Computed values

r2SCAN ΔSCF on r2SCAN+rVV10 geometries run on SiO2(101) (α-cristobalite, single SiOH: 4.9 nm⁻²), Si atom (in C4H12NO3Si; bonded to O, N and C, and to O of the surface) of the adsorbed product of the step O-SiMe2(NMe2)* + O3 → O-SiMe(NMe2)(OOOMe)* (earlier: SiMe2(NMe2)2 binds at O-H and loses NMe2 as HNMe2), coverage 0.61 per nm² (remark: not checked against measurements; the product may have lower forms) finished: XPS chemical shift of Si 2p3/2 relative to silicon bonded to 2 N and 2 C in gaseous BDMADMS = 1.43 eV, initial-state part of the Si 2p3/2 shift (relative to Si bonded to 2 N and 2 C in gaseous SiMe2(NMe2)2) = 1.82 eV, final-state (screening) part of the Si 2p3/2 shift (relative to Si bonded to 2 N and 2 C in gaseous SiMe2(NMe2)2) = -0.39 eV
r2SCAN ΔSCF on r2SCAN+rVV10 geometries run on Ru(0001) slab with H adatoms in threefold fcc sites at full monolayer coverage, Si atom (bonded to H and N, and to 3 Ru of the surface) of intact adsorbed SiH3(NMe2), coverage 0.99 per nm² (remark: not checked against measurements) finished: core-level Si 2p3/2 binding-energy shift (relative to Si bonded to 3 H and N in gaseous SiH3(NMe2), after adding the adsorbate-free surface's work function) = -1.24 eV, initial-state part of the Si 2p3/2 shift (relative to Si bonded to 3 H and N in gaseous SiH3(NMe2), after adding the adsorbate-free surface's work function) = 1.83 eV, final-state (screening) part of the Si 2p3/2 shift (relative to Si bonded to 3 H and N in gaseous SiH3(NMe2), after adding the adsorbate-free surface's work function) = -3.07 eV
PBEsol ΔSCF on r2SCAN+rVV10 geometries run on clean AlN(10-10) slab, Si atom (in H4Si2; bonded to 2 H and Si, and to N of the surface; one of 2 alike) of reacted Si2H6 (split into H4Si2 (on N) and 2 × H (on Al)), coverage 1.08 per nm² (remark: not checked against measurements; other products may be lower) finished: Si 2p3/2 XPS chemical shift referenced to the Si atom bonded to Si and 3 H in the free Si2H6 molecule = -0.47 eV
RPBE ΔSCF on r2SCAN+rVV10 geometries run on bare Pd(111), Si atom (in C6H14NSi; bonded to N, and to 3 Pd of the surface) of reacted SiH3(NiPr2) (split into C6H14NSi (on Pd) and 3 × H (on Pd)), coverage 0.95 per nm² (remark: not checked against measurements; other products may be lower) finished: Si 2p3/2 CLS (reference: Si bonded to 3 H and N in SiH3(NiPr2) gas, WF of the adsorbate-free surface added) = -1.56 eV
PBEsol ΔSCF on r2SCAN+rVV10 geometries run on bare Co(0001), Si atom (bonded to 2 H and 2 I) of intact adsorbed SiH2I2, coverage 1.19 per nm² (remark: not checked against measurements; at best metastable, as a reacted form is lower) finished: work-function-corrected Si 2p3/2 BE shift (adsorbate-free surface Φ added) relative to Si coordinated by 2 H and 2 I in gas-phase SiH2I2 = -2.21 eV
r2SCAN ΔSCF on r2SCAN+rVV10 geometries run on hydroxylated (-111) face of monoclinic-phase ZrO2 bearing 4.5 bridging OH groups per square nanometer, Si atom (bonded to 3 O and C) of intact adsorbed (3-aminopropyl)triethoxysilane, coverage 0.75 per nm² (remark: not checked against measurements; a bond of the surface opens) finished: core-level Si 2p3/2 binding-energy shift (relative to Si bonded to 3 O and C in gaseous APTES) = 0.25 eV, initial-state part of the Si 2p3/2 shift (relative to Si bonded to 3 O and C in gaseous APTES) = 1.06 eV, final-state (screening) part of the Si 2p3/2 shift (relative to Si bonded to 3 O and C in gaseous APTES) = -0.81 eV
HSE06 ΔSCF on r2SCAN+rVV10 geometries run on clean MgO(100) slab, Si atom (bonded to 2 H and 2 N, and to O of the surface) of intact adsorbed SiH2(NHtBu)2, coverage 0.71 per nm² (remark: not checked against measurements) finished: core-level Si 2p3/2 binding-energy shift (relative to Si bonded to 2 H and 2 N in gaseous SiH2(NHtBu)2) = -0.78 eV
HSE06 ΔSCF on r2SCAN+rVV10 geometries run on clean amorphous InGaZnO4 surface, Si atom (in a molecule with no bond to the surface; bonded to 4 C) of intact adsorbed SiMe4, coverage 0.86 per nm² (remark: not checked against measurements; one small patch, and a learned potential made the glass) finished: core-level Si 2p3/2 binding-energy shift (relative to Si bonded to 4 C in gaseous SiMe4) = 0.52 eV
r2SCAN ΔSCF on r2SCAN+rVV10 geometries run on clean Cu(100), Si atom (bonded to 3 C and Cl) of intact adsorbed SiMe3Cl, coverage 0.99 per nm² (remark: not checked against measurements; the hole is probably overscreened in this small cell) finished: Si 2p3/2 CLS (reference: Si bonded to 3 C and Cl in gaseous SiMe3Cl, adsorbate-free surface WF added) = -0.69 eV, final-state (screening) part of the Si 2p3/2 shift (relative to Si bonded to 3 C and Cl in gaseous SiMe3Cl, after adding the adsorbate-free surface's work function) = -1.76 eV
PBEsol ΔSCF on r2SCAN+rVV10 geometries run on F-terminated amorphous HfO2 (6.7 F nm⁻²), Si atom (bonded to 4 Cl) of intact adsorbed SiCl4, coverage 0.84 per nm² (remark: not checked against measurements; one small patch, and a learned potential made the glass; the surface is metastable, as it has a lower form; at best metastable, as a reacted form is lower) finished: EB(Si 2p3/2) − EB(Si 2p3/2 of Si bonded to 4 Cl in gas-phase SiCl4) = -0.23 eV
PBEsol ΔSCF on r2SCAN+rVV10 geometries run on Si0.5Ge0.5(100), with OH on each dimer's Si and H on its Ge, on alternate sides of the row, Si atom (in H2ISi; bonded to 2 H and I, and to Ge of the surface) of reacted SiH2I2 (split into H2ISi (on Ge) and I (on Si)), coverage 0.82 per nm² (remark: not checked against measurements; one random arrangement of the alloy; other products may be lower) finished: Si 2p3/2 core-level shift relative to Si bonded to 2 H and 2 I in gas-phase SiH2I2 = -2.78 eV
r2SCAN ΔSCF on r2SCAN+rVV10 geometries run on hydroxylated hexagonal La2O3(0001) (10.0 OH/nm²), Si atom (in SiH3; bonded to 3 H, and to O of the surface) of the adsorbed product of the step O-H* + SiH3(NiPr2) → O-SiH3* + HNiPr2, coverage 0.83 per nm² (remark: not checked against measurements; one of several forms of this termination; the surface is metastable, as it has a lower form; the product may have lower forms; a little less sure, as it converged slowly) finished: Si 2p3/2 core-level shift with respect to gaseous SiH3(NiPr2) (its Si bound to 3 H and N) = -1.28 eV, relaxation part of the Si 2p3/2 core-level binding-energy shift relative to Si with 3 H and N neighbors in isolated gas-phase SiH3(NiPr2) = -0.95 eV
r2SCAN ΔSCF on r2SCAN+rVV10 geometries run on hydroxylated α-Al2O3(0001), with 5.1 terminal OH and 5.1 bridging OH per nm², Si atom (in C3H9Si; bonded to 3 C, and to O of the surface) of the adsorbed product of the step O-H* + SiMe3(NMe2) → O-SiMe3* + HNMe2, coverage 0.73 per nm² (remark: not checked against measurements; the product may have lower forms) finished: Si 2p3/2 binding energy minus that of Si coordinated by one N and 3 C in gas-phase N-(trimethylsilyl)dimethylamine = -0.13 eV, Si 2p3/2 CLS, initial-state component, relative to Si bonded to N and 3 C in Me3SiNMe2(g) = 0.42 eV, final-state effect on the Si 2p3/2 BE shift, referenced to Si bonded to N and 3 C in the gas-phase DMATMS molecule = -0.55 eV
r2SCAN ΔSCF on r2SCAN+rVV10 geometries run on Ir(111) surface with a 1/4 ML (2×2) oxygen overlayer in fcc hollow sites, Si atom (bonded to 4 Br, and to O and Ir of the surface) of intact adsorbed SiBr4, coverage 0.98 per nm² (remark: not checked against measurements; at best metastable, as a reacted form is lower) finished: XPS chemical shift of Si 2p3/2 vs. Si bonded to 4 Br in SiBr4(g) (adsorbate-free surface work function added) = -2.57 eV, Si 2p3/2 binding-energy shift excluding final-state relaxation, with the pre-adsorption surface work function added (reference: Si bonded to 4 Br in gas-phase SiBr4) = 0.21 eV, final-state (FS) term of the Si 2p3/2 CLS (ref. Si bound to 4 Br in SiBr4 gas, adsorbate-free surface WF added) = -2.78 eV
PBEsol ΔSCF on r2SCAN+rVV10 geometries run on clean (100) facet of the cubic polymorph of TaN (distorted structure), Si atom (bonded to 3 Cl, and to Ta of the surface) of intact adsorbed Si2Cl6, coverage 0.65 per nm² (remark: not checked against measurements; the thin slab distorts; the surface is metastable, as it has a lower form; partly dissociated, with a bond stretched by over 18%; the slab is probably too thin, so it may be 0.4 eV off) finished: vacuum-referenced Si 2p3/2 binding-energy shift (work function of the adsorbate-free surface added) vs. gas-phase Si2Cl6 (Si bonded to 3 Cl and Si) = -3.61 eV
PBEsol ΔSCF on r2SCAN+rVV10 geometries run on O(2×1)/W(110) with threefold-hollow adsorption at θ_O = 0.5, Si atom (in C3H9Si; bonded to 3 C, and to O of the surface) of the adsorbed product of the step SiMe3(NMe2) → SiMe3* + NMe2*, coverage 0.88 per nm² (remark: not checked against measurements; the product may have lower forms) finished: core-level Si 2p3/2 binding-energy shift (relative to Si bonded to N and 3 C in gaseous SiMe3(NMe2), after adding the adsorbate-free surface's work function) = 0.41 eV